DFT results

[DD-r2SCANH] HgSnF6 (R-3, #148), on the lattice of HgPbF6: calculated E_g = 7.39 eV